Simulation summary

| compound | space group | theory | remark | energy of formation [eV/atom] |
|---|---|---|---|---|
| LaAgSeSO8 | P3m1, trigonal | SCAN | doubtful: it includes the strain energy of another functional's geometry | -1.69 |